Calculated properties

Calculations on LiMgCu12Al2 (space group Imm2, orthorhombic) with r²SCAN yield a ΔHf of -0.1 eV per atom.

Calculations on V12Cr2FeRu (space group I4/mmm, tetragonal) with GGA-PBEsol yield a density of states within about 0.4 eV of the Fermi energy of 1.058 states/eV per atom and a ΔE_mix vs. P4/mmm V6CrRu and P4/mmm V6CrFe of 1.994 meV per atom.

Calculations on Pt5S5Se4Te (space group P3m1) with GGA-PBEsol yield a density of states within about 0.4 eV of the Fermi energy of 0.262 states/eV per atom.

With HISS, we obtain for the neutral v_Pt defect (12-fold site) in Pt5SnSb (space group P4/mmm, tetragonal) (supercell size: 28 atoms) a density of states within about 0.4 eV of the Fermi energy of 0.257 states/eV per atom.

Calculations on the Al_Ga defect (11-fold site) in CaPd4Ga6 (space group P-6m2, hexagonal) (Al doping level: 5.56%) with r²SCAN yield a lattice constant a of 7.333 angstrom, a lattice constant c of 4.010 angstrom, a mean distance between the dopant and its 11 nearest neighbours of 2.795 angstrom and a lattice volume change on a per-atom basis of -0.215 %.

With PET-MAD-S 1.6 (machine-learned potential), we obtain for La6Cu3Zn10In2Ga9 (space group P2) (close pair) a binding energy Eb of the defect pair (negative for attraction) of 0.127 eV.

Calculations on WPt14Pd (space group P4/mmm, tetragonal) with BEEF-vdW yield a density of states within about 0.4 eV of the Fermi energy of 1.289 states/eV per atom.

With TM, we obtain for TiAl3 (space group I4/mmm, tetragonal) a density of states within about 0.4 eV of the Fermi energy of 0.376 states/eV per atom.

Calculations on the (10-11) surface of SrPtO3 (space group R-3) (9.2 Å film) with MS1 yield an ionization potential (IP) of 4.9 eV.

With GGA-PBEsol, we obtain for BaPbVO4 (space group Cmcm, orthorhombic) (remark: doubtful: the cell and its end members may not have kept one structure) a ΔE_mix vs. I4/mmm Ba2VO4 and I4/mmm Pb2VO4 of -1.837 meV per atom.

Calculations on Ag2Pt2AlGa (space group Pm, monoclinic) with HSE06 (remark: doubtful: it includes the strain energy of another functional's geometry) yield a ΔHf of -0.5 eV per atom.

With r²SCAN, we obtain for a neutral Ag vacancy (site 1 of 5) in PdAg15 (space group P-6m2) (32-atom cell, Ag-rich) (remark: doubtful) a defect formation energy of 0.7 eV.

Calculations on the Co_B defect in SrB2PtO6 (space group R-3, rhombohedral) (1-in-8 replacement) with GGA-PBEsol (remark: doubtful: two programs disagree under PBEsol) yield a substitution energy of 5.2 eV.

With r²SCAN, we obtain for a neutral Si vacancy (site 2 of 3) in CoSi4 (space group P3121) (30-atom cell) an average outward movement of the atoms coordinating the defect site of 0.000 angstrom and a largest displacement of a host atom of 0.214 angstrom.

Calculations on Ti2FePdSb2 (space group I-42d, tetragonal) with r²SCAN yield an electron effective mass of 1.53 m₀.

Calculations on the (100) surface of BaAl2S4 (space group I422) (3.8 Å film) with HSE06 yield a calculated band gap Eg of 4.0 eV. In experiments on bulk BaAl2S4 (cubic, Pa-3), the band gap is 4.1 eV.

With r²SCAN, we obtain for the neutral v_Ba defect (next to 4 Cu and 12 Ga) in Ba2CuGa7 (space group P4mm, tetragonal) (pure-element reservoirs, 30-atom supercell) a defect formation energy of 3.5 eV.

With AM05, we obtain for the neutral v_Pd defect (site 2 of 4) in Mg2TiPd9 (space group P4/mmm, tetragonal) (supercell size: 48 atoms) a density of states within about 0.4 eV of the Fermi energy of 0.827 states/eV per atom.

Calculations on the Br_Te defect (site 4 of 6) in Cd6HgSeTe6 (space group R3m, rhombohedral) (1-in-18 replacement) with LDA (remark: doubtful: it includes the strain energy of another functional's geometry) yield a substitution energy of 0.0 eV.

With SG4, we obtain for Pb2SnS2Te (space group P-3m1) a cell volume per atom of 27 A^3/atom.

With r²SCAN, we obtain for Cs2TeI4 (space group I4/mmm, tetragonal) a ΔHf of -1.2 eV per atom.

Calculations on the VNiGe(010) surface (space group Pnma, orthorhombic) (3.6 Å thick film) with r²SCAN yield an avg. NN distance rNN of 2.282 angstrom, a slab thickness between the outermost nuclei of 2.546 angstrom and a separation of the closest pair of atoms of 2.127 angstrom.

Calculations on the Ge_As defect (8-fold site) in La2Ir4InAs3 (space group P-4m2, tetragonal) (1-in-12 replacement) with PET-OMAD-S (machine-learned potential) yield a substitution energy of -0.1 eV.

With r²SCAN, we obtain for Fe substituting for Cu in CuO (space group I4/m) (1 in 16) a lattice constant a of 6.908 angstrom, a lattice constant c of 3.883 angstrom and a mean distance between the dopant and its 4 nearest neighbours of 1.955 angstrom.